Calculated properties

bare Pt(111), Cl atom (bonded to 3 Pt of the surface) of the adsorbed product of the step AlCl3 → AlCl2* + Cl*, coverage 0.94 per nm² | r²SCAN ΔSCF on r²SCAN+rVV10 geometries (remark: not checked against measurements; the program warned about the relaxation's electronic state; the product may have lower forms) | Cl 2p3/2 binding energy shift relative to Cl bonded to Al in gas-phase AlCl3 (work function of the adsorbate-free surface added): -2.20 eV | Cl 2p3/2 BE shift, initial-state part (adsorbate-free surface WF added, reference: Cl bonded to Al in gas-phase AlCl3): 1.73 eV | electronic relaxation part of the work-function-corrected chlorine 2p3/2 XPS shift vs. Cl attached to Al in AlCl3 vapour (Φ of the adsorbate-free surface added): -3.93 eV